We ran DFT (r2SCAN) on K₆Cu₂Sn₅Sb₇ (space group P3m1) (no spin) and found that its crystal density is 4.39 g/cm³, its energy of cohesion is 2.69 eV/atom and its DOS at the Fermi level is 0.184 per eV per atom.
We ran DFT (PBE) on K₄Mn₃F₁₂ (space group Cmmm) and found that its E_f is -2.64 eV/atom.
When Y₁₂Pd₂Tl₃ (space group I4/mmm) is calculated with DFT (r2SCAN), the crystal density is 6.43 g/cm³, the energy above the lowest-energy combination of other phases is 44 meV atom⁻¹, the energy of cohesion is 4.17 eV/atom and the DOS at the Fermi level is 0.87 per eV per atom.
When CoBeB (space group I4mm) is calculated with DFT (r2SCAN), the crystal density is 5.83 g/cm³, the energy of cohesion is 4.97 eV/atom and the DOS at the Fermi level is 0.435 per eV per atom.